Computed values

the gas-phase protolysis Ir(cod)Cp + HCl → Ir(cod)Cl + CpH, cod: 1,5-cyclooctadiene | ωB97X-D3(BJ) | Ir–C interatomic distance for the bond that reacts in the first reactant: 2.19 Å | MBO of the reacting Ir–C bond in reactant 1: 1.99 | Ir partial charge in the first reactant (Hirshfeld scheme): 0.19 e | length of the hydrogen–chlorine bond that reacts in the second reactant: 1.28 Å | H-Cl Mayer BO (reacting bond, reactant 2): 0.99